{"compound": "CrTaTi2N3", "space_group": "No. 12", "method": "DFT-r2SCAN", "magnetization M [μB/atom]": 0.15}
{"compound": "(001)-oriented Ni3V2 surface", "space_group": "No. 63", "system": "t_film = 6.1 Å", "method": "DFT-r2SCAN", "magnetization M [μB/atom]": 0.47}